Computed values

CaAu2P [Cm]
functional: HISS
remark: without LO-TO splitting
highest phonon wavenumber at q = 0 (without LO–TO splitting): 353 cm⁻¹

B3 BeSe, under biaxial strain of -1.2% in the (111) plane
functional: DFT (PBEsol)
wavenumber of the lowest-lying optical phonon at the Brillouin zone centre (negative if imaginary): 521.1 cm⁻¹

InB4PSb4 [I-4]
functional: hybrid DFT (HSE06)
calculated bandgap: 1.28 eV

Ir2PtCuAl2 [No. 5]
functional: DFT (PBEsol)
V/N: 13.7 Å³/atom